Simulation summary

According to transition-state theory on r2SCAN+rVV10 (no better than guessing on published processes), the initial uptake of bis(cyclopentadienyl)cobalt after the inhibitor aniline (100 Pa; a layer with a one-molecule gap in each cell wherever it stays) on bare Cu(111) surface relative to amorphous SiO2 with 4.1 OH nm⁻² (p_precursor = 10 Pa) (remark: this method missed its lab check on sticking probabilities; first steps on ideal surfaces, not a film's selectivity; one patch of a glass that a learned potential made; the slab has a lower form; this approach missed its lab check on selectivity; uptake on Cu(111) is rough) has a log10 of the uptake rate ratio of Cu(111) to SiO2 at 150 °C of -26.6, a log10 of the uptake rate ratio of Cu(111) to SiO2 at 250 °C of -21.9 and a log10 of the uptake rate ratio of Cu(111) to SiO2 at 350 °C of 1.2.